Computed values

formula  space group  system  method  surface energy [J/m²]
monoclinic Ni2GeSi (010) surface  P2_1/m, no. 11  5.1 Å thick film  PBE  1.5